First-principles data

With r2SCAN meta-GGA, we obtain for a slab cut parallel to the (001) plane of Ca$_2$CdO$_3$ (approximately 10 Å thick, {110} in cubic notation, with magnesium replacing the outermost calcium) an IP of 4.65 eV.
Calculations on the (010) monoclinic Cu$_2$HgSiSeTe$_3$ surface (No. 8) (film thickness 12.8 Å) with DFT (PBEsol) (remark: doubtful: the cells may differ in a second way, such as a distortion that only some of them made, so their differences needn't come from the stated change) yield an IP of 5.12 eV.
With DFT (PBEsol), we obtain for the (100) surface of FrGaP (Immm) (3.9 Å film) an IP of 3.52 eV.
With r2SCAN meta-GGA, we obtain for the (100) surface of CdZn2STe2 (Imm2) (12.6 Å film) an IP of 5.51 eV.